{"compound": "GaO", "space_group": "Imm2", "method": "r²SCAN", "G [GPa]": 43.6, "Young's modulus [GPa]": 110, "lateral contraction ratio ν": 0.26, "crystallographic density Dx [g/cm³]": 4.65, "hydrostatic bulk modulus [GPa]": 73.4, "universal anisotropy factor AU": 0.83}
{"compound": "PdTaF6", "space_group": "C2/m", "method": "r2SCAN+rVV10 shifted to the HSE06 gap", "refractive index at 589 nm for light polarized at 9° to a": 1.63, "refractive index at 589 nm nearly normal to the ab plane": 1.65, "n (E ∥ b, λ = 589 nm)": 1.66}
{"compound": "C13H9CdNO4", "space_group": "C2/c", "method": "r2SCAN+rVV10", "2p-projected electron count per N site in the occupied bands": 3.7, "occupied N 2p band center relative to the valence band maximum [eV]": -3.91, "1s-projected electron count per H site in the occupied bands": 0.7, "occupied H 1s band center relative to the valence band maximum [eV]": -5.32, "4d-projected electron count per Cd site in the occupied bands": 10, "occupied Cd 4d band center relative to the valence band maximum [eV]": -5.89}
{"compound": "Mg3PN", "space_group": "P21/m", "method": "r²SCAN", "shortest Mg–N distance [Å]": 2.01, "shortest Mg–P distance [Å]": 2.57}
{"compound": "RbRuF5", "space_group": "C2/c", "method": "r²SCAN", "shortest Ru–F distance [Å]": 1.88, "shortest Rb–F distance [Å]": 2.82}
{"compound": "NiPtCu6", "space_group": "P4/mmm", "method": "r²SCAN", "C11 [GPa]": 227, "C12 [GPa]": 162, "C13 [GPa]": 166, "C33 [GPa]": 216, "C44 [GPa]": 90.1, "C66 [GPa]": 90.0}
{"compound": "W2Co", "space_group": "I4/mcm", "method": "r²SCAN", "Co-site μ_spin magnitude (incl. SOC) [Bohr magnetons]": 0.40}
{"compound": "RbLaZnSe3", "space_group": "Cmcm", "method": "r2SCAN+rVV10", "me*[100] [m₀]": 0.25, "conduction-band effective mass along c [m₀]": 0.35, "electron effective mass along the b axis [m₀]": 0.67}
{"compound": "Y5NS4", "space_group": "I4/mmm", "method": "r²SCAN", "imaginary part of the interband dielectric function at 0.5 eV": 27, "imaginary part of the interband dielectric function at 0.75 eV": 14, "imaginary part of the interband dielectric function at 1 eV": 5.5, "imaginary part of the interband dielectric function at 1.25 eV": 8.1, "imaginary part of the interband dielectric function at 1.5 eV": 9.1, "imaginary part of the interband dielectric function at 2 eV": 3.0}
{"compound": "orthorhombic U", "method": "r²SCAN", "C11 [GPa]": 322, "C12 [GPa]": 64.9, "C13 [GPa]": 41.6, "C22 [GPa]": 229, "C23 [GPa]": 161, "C33 [GPa]": 402}
{"compound": "C6H5FN2O2", "space_group": "P21/c", "method": "r2SCAN+rVV10 shifted to the HSE06 gap", "refractive index n (λ → ∞)": 1.82, "high-frequency dielectric constant": 3.30, "real refractive index (589 nm)": 1.88, "long-wavelength refractive-index anisotropy": 0.452, "Δn(589 nm)": 0.518, "Abbe's number": 16}
{"compound": "Ba2Ru3O9", "space_group": "I23", "method": "r²SCAN", "crystallographic density Dx [g/cm³]": 5.86}